Simulation summary

| Crystal | Symmetry | Functional | Elastic constant C44 [GPa] | Poisson's ratio (Hill average) | Longitudinal speed of sound in a polycrystal [km/s] | Transverse speed of sound in a polycrystal [km/s] | Elastic Debye temperature [K] |
|---|---|---|---|---|---|---|---|
| Cr6O | P-31m | PET-OMAD-S (machine-learned potential) | 65.08 | 0.384 | 6.887 | 2.991 | 457.4 |
| CsTl2BiF6 | R3 | PET-MAD-S 1.6 (machine-learned potential) | 5.92 | 0.418 | 1.998 | 0.749 | 89.99 |